Simulation summary

[AK13] Rb3Li2I5 [Immm, No. 71]: CBM effective mass = 0.71 m0
[optB88-vdW] mercury(I) iodide [I4/mmm, No. 139]: lowest ω_opt(Γ) (< 0 if imaginary) = 22.80 cm-1
[HSE06] Ti3WCN3 [P4/mmm, No. 123]: volume = 10 Å³ per atom
[r2SCAN+SOC] chalcopyrite copper gallium telluride [I-42d, No. 122], +3% uniaxial strain parallel to [110]: volume = 28 Å³ per atom
[PBEsol] BaZnIn [C2/m, No. 12]: volume = 28 Å³ per atom
[SevenNet-0 (machine-learned potential)] WCrSi2C4 [P3m1]: lowest ω_opt(Γ) (< 0 if imaginary) = 49.22 cm-1
[r2SCAN] NH4At [Imm2, No. 44]: directionally averaged hole effective mass (harmonic mean) = 1.442 m0
[r2SCAN] Ir2Rh2Cu [Cm, No. 8], under 5 GPa (remark: without LO-TO splitting): highest-frequency Γ mode without LO–TO splitting = 232 cm-1